## TiMnCoGa [F-43m], -2.4% biaxial strain in the (001) plane
MACE-MPA-0 (machine-learned potential) results
energy difference ΔE with respect to the unstrained lattice: 8.472 meV atom⁻¹
average in-plane stress (tensile positive): -4.177 GPa